First-principles data

Task: estimate the LAK on r2SCAN geometries result for an O atom (bonded to 2 In and 1 Ga at 1.88 to 2.16 Å) in low-density a-InGaZnO4 model with ρ = 5.53 g·cm⁻³ (defect-free, quenched sample 3) (remark: such values missed their lab check; a learned potential made the glass).
Answer: C_Q(¹⁷O) 4.52 MHz